Calculated properties

## a free-standing (101) film of 6 cation layers cut from tetragonal (P42/nmc) Hf0.5Zr0.5O2, indexed on a 3.6 × 3.6 × 5.2 Å cell, Hf and Zr in alternate planes, 1×2 cell, bare, doped with 2 Y for Hf and 1 O vacancy per 90 Å² cell, dopants in the second cation layer at the face with the lower vacuum level before doping
LDA on r2SCAN+rVV10 geometries results
remark: not checked against measurements
ΔE_sol (host + bixbyite Y2O3 → doped host + monoclinic HfO2): -0.590 eV per Y
change with doping in E_vac(high) − E_vac(low), with high and low denoting the faces as ranked before doping: 0.29 eV

## a free-standing (110) film of 6 cation layers cut from rutile (P42/mnm) TiO2, 2×1 cell, bare, doped with 1 Y for Ti and 1 interstitial H per 38 Å² cell, dopants in the outermost cation layer
PBEsol on r2SCAN+rVV10 geometries results
remark: not checked against measurements
solution energy (taking up bixbyite Y2O3 and H2O and giving off rutile TiO2): 0.141 eV per Y
doping-induced change in the vacuum level difference (dopant-side surface minus opposite surface): -1.20 eV

## a free-standing (-111) film of 6 cation layers cut from monoclinic (P21/c) ZrO2, with 2 H2O taken up on each face, doped with 2 Y for Zr and 1 O vacancy per 44 Å² cell, dopants in the middle layers
r2SCAN+rVV10 results
remark: not checked against measurements
ΔE_sol (host + bixbyite Y2O3 → doped host + monoclinic ZrO2): 0.693 eV per Y

## unsupported w-AlN(10-10) film (P6_3mc, 6 cation layers), 3x2 cell, bare film, Y-doped at 1 Al sites, cell area 92 Å², dopants in the 2nd cation layer
LDA on r2SCAN+rVV10 geometries results
remark: not checked against measurements
solution energy (taking up rock-salt YN and giving off wurtzite AlN): 1.613 eV per Y
doping-induced change in the vacuum level difference (dopant-side surface minus opposite surface): -0.23 eV

## a free-standing (100) film of 6 cation layers cut from polar orthorhombic (Pca21) HfO2, polar axis c, 1×2 cell, bare, doped with 1 Y for Hf and 1 interstitial H per 51 Å² cell, dopants in the middle layers
one-shot HSE06 on r2SCAN+rVV10 orbitals and geometries results
remark: not checked against measurements; the doped film is only metastable
doping energy with bixbyite Y2O3 and H2O as reservoirs and monoclinic HfO2 as product phase: 0.345 eV per Y